crystal & case & functional & remark & CBM energy at the Γ point referenced to the top-surface vacuum level [eV] & share of the CBM partial charge density in layer 1 from the bottom [%] & share of the CBM partial charge density in layer 2 from the bottom [%] & share of the CBM partial charge density in layer 3 from the bottom [%] & share of the CBM partial charge density in layer 4 from the bottom [%] & share of the CBM partial charge density in layer 5 from the bottom [%] \\
\hline
5-layer stack of InSe in AbbA CaaC AbbA BccB CaaC stacking & stacking listed bottom to top, anions in uppercase & rev-vdW-DF2 with spin-orbit coupling & not checked against measurements & -5.061 & 17 & 19 & 22 & 22 & 20 \\